DFT results

With r2SCAN, we obtain for WNi3Rh [No. 11] an EFG tensor eigenvalue Vzz for W of -4.27 ×10²¹ V/m², a ηQ(W) of 0.47, an EFG tensor eigenvalue Vzz for Rh of -1.75 ×10²¹ V/m² and a ηQ(Rh) of 0.69.

Calculations on Na2CeCdSe4 [No. 10] with r2SCAN+rVV10 yield an EFG tensor eigenvalue Vzz for Ce of 4.68 ×10²¹ V/m², a ηQ(Ce) of 0.77, an EFG tensor eigenvalue Vzz for Cd of 4.28 ×10²¹ V/m² and a ηQ(Cd) of 0.38.

Calculations on ordered CaCu2As1.5P0.5 [No. 115] with r2SCAN yield an EFG tensor eigenvalue Vzz for Ca of 0.79 ×10²¹ V/m², a ηQ(Ca) of 0.03, a Ca quadrupolar coupling constant CQ (absolute value) of 0.780 MHz, a frequency of the uppermost Ca NQR line of 0.167 MHz, an EFG tensor eigenvalue Vzz for P of -7.53 ×10²¹ V/m² and a ηQ(P) of 0.00.

With r2SCAN, we obtain for Mg3Al [Imm2] an EFG tensor eigenvalue Vzz for Al of 0.43 ×10²¹ V/m², a ηQ(Al) of 0.90, an Al quadrupolar coupling constant CQ (absolute value) of 1.53 MHz and a frequency of the uppermost Al NQR line of 0.411 MHz.

Calculations on Mn2As2O7 [C2/m] with r2SCAN+U yield an EFG tensor eigenvalue Vzz for Mn of 3.25 ×10²¹ V/m², a ηQ(Mn) of 0.44, a Mn quadrupolar coupling constant CQ (absolute value) of 26.0 MHz, a frequency of the uppermost Mn NQR line of 7.52 MHz, an EFG tensor eigenvalue Vzz for As of 15.7 ×10²¹ V/m² and a ηQ(As) of 0.03.

With r2SCAN, we obtain for AgAu7Ga2Sn2 [No. 139] an EFG tensor eigenvalue Vzz for Sn of -0.64 ×10²¹ V/m² and a ηQ(Sn) of 0.49.

With r2SCAN, we obtain for Sr4AgSn8 [No. 25] an EFG tensor eigenvalue Vzz for Ag of -3.68 ×10²¹ V/m² and a ηQ(Ag) of 0.18.

Calculations on NaCeSeS [No. 160] with r2SCAN+rVV10 yield an EFG tensor eigenvalue Vzz for Na of 0.014 ×10²¹ V/m², a ηQ(Na) of 0.00, a Na quadrupolar coupling constant CQ (absolute value) of 0.036 MHz, a frequency of the uppermost Na NQR line of 0.018 MHz, an EFG tensor eigenvalue Vzz for Se of 0.74 ×10²¹ V/m² and a ηQ(Se) of 0.00.